Calculated properties

| formula | space group | system | theory | remark | result | experiment |
|---|---|---|---|---|---|---|
| MoW<sub>3</sub>O<sub>12</sub> | Im-3m | - | RPBE | doubtful: it includes the strain energy of another functional's geometry | ΔE<sub>f</sub> -1.89 eV atom⁻¹ | - |
| Li3TlTe3 | Pm-3m | - | revPBE | - | V/N 32.8 Å3/atom | - |
| Fe<sub>2</sub>Si(001) | I4/mmm | t<sub>film</sub> = 4.4 Å | r²SCAN | - | vacuum work function 4.55 eV | - |
| KO3Br | R3m | (11-20) surface, 5.9 Å film | HSEsol | - | conduction band minimum below the vacuum level 1.71 eV | - |
| GaAlSb<sub>2</sub>(11-20) | R3m | t<sub>film</sub> = 8.7 Å | PBEsol | - | VBM depth below vacuum 4.71 eV | - |
| InP | - | film, in (110) orientation,, ~10 Å thick, outermost P replaced by Sb | HSE06@PBE | - | calculated minimum direct band gap 1.073 eV | - |
| rocksalt PbS(110) | - | t<sub>film</sub> = 10.6 Å | PBEsol | - | calculated VBM–CBM gap 0.00 eV | bulk PbS (Fm-3m): band gap 0.42 eV (300 K) |
| GeSi<sub>5</sub>N<sub>8</sub> | Pm | carbon dopant on a nitrogen site (CN) (site 5 of 8), 1 of 16 replaced | PBEsol+D3 | - | calculated widest DOS gap near the Fermi level E<sub>F</sub> 2.937 eV; calculated HOMO-LUMO gap 0.485 eV | - |